We ran r2SCAN+rVV10 on ScIn3GaN5(11-20) surface in R3m, #160 (6.9 Å slab) and found that its γ_surf is 1.7 J/m^2.

When the (110) surface of Hf2Pt2GaBi in I-42d (6.7 Å film) is calculated with r2SCAN+D3(BJ)-ATM, the γ_surf is 1.9 J/m^2.